Computed values

α-Al₂O₃ (R3̄c), C substitutional on Al paired with a Mg substitutional on Al, C1-symmetric defect with net charge -1 by DFT-r2SCAN -> mean C–O distance (defect C to 3 O neighbours) 1.403 angstrom, net spin magnetic moment 1 Bohr magnetons